compound, symmetry, method, result
triclinic Pm6CrSi2S14, "P1, No. 1", r2SCAN, electron density of states mass 2.1 m_e; effective density of conduction states at 300 K 7.5e+19 per cm³; distance to the next conduction band of its spin 0.11 eV; hole mass 11 m_e; hole density of states mass 7.7 m_e; effective density of valence states at 300 K 5.4e+20 per cm³
rhombohedral Cs3AuSe2, "R-3c, No. 167", r2SCAN+rVV10, electron density of states mass 0.47 m_e; effective density of conduction states at 300 K 8.1e+18 per cm³; distance to the next conduction band 0.82 eV; hole mass 2.4 m_e; hole density of states mass 3.5 m_e; effective density of valence states at 300 K 1.7e+20 per cm³
K2Co3V2O8(OH)2, C2/m, r2SCAN+U, electron density of states mass 16 m_e; effective density of conduction states at 300 K 1.6e+21 per cm³; distance to the next conduction band of its spin 0.00 eV; hole mass 16 m_e; hole density of states mass 10 m_e; effective density of valence states at 300 K 8.1e+20 per cm³
triclinic C10H10Cl3MnN2O, "P-1, No. 2", r2SCAN+rVV10, electron density of states mass 6.6 m_e; effective density of conduction states at 300 K 4.2e+20 per cm³; distance to the next conduction band of its spin 0.00 eV; hole density of states mass 14 m_e; effective density of valence states at 300 K 1.3e+21 per cm³; distance to the next valence band of its spin 0.00 eV
InCrTaO6, P42nm, r2SCAN+U, electron density of states mass 2.7 m_e; effective density of conduction states at 300 K 1.1e+20 per cm³; distance to the next conduction band of its spin 0.00 eV; distance to the conduction bottom of the other spin 1.77 eV; hole mass 2.8 m_e; hole density of states mass 2.7 m_e
rhombohedral FrBrCl2, "R-3m, No. 166", r2SCAN+rVV10, electron density of states mass 4.0 m_e; effective density of conduction states at 300 K 2e+20 per cm³; distance to the next conduction band 3.50 eV; hole mass 2.7 m_e; hole density of states mass 6.4 m_e; effective density of valence states at 300 K 4e+20 per cm³
KSnO2, P-1, r2SCAN, electron density of states mass 0.75 m_e; effective density of conduction states at 300 K 1.6e+19 per cm³; distance to the next conduction band 0.24 eV; hole mass 2.4 m_e; hole density of states mass 3.8 m_e; effective density of valence states at 300 K 1.9e+20 per cm³
monoclinic K3TmSc2O6, "C2/m, No. 12", r2SCAN, electron density of states mass 1.6 m_e; effective density of conduction states at 300 K 4.9e+19 per cm³; distance to the next conduction band 0.65 eV; hole mass 1.8 m_e; hole density of states mass 3.6 m_e; effective density of valence states at 300 K 1.7e+20 per cm³